Formula & Space group & Theory & Resistivity × MFP, worst axis [×10⁻¹⁶ Ω m²] \\
\hline
ZrGeSb & P4/nmm, #129 & r2SCAN meta-GGA & 61.7 \\